MgZn₄S₅ (magnesium zinc sulfide) (R3m), -3% biaxial strain in the (0001) plane; PET-OMat-S (machine-learned potential); strain-induced change in total energy 16.62 meV atom⁻¹; mean biaxial stress (tension positive) -4.410 GPa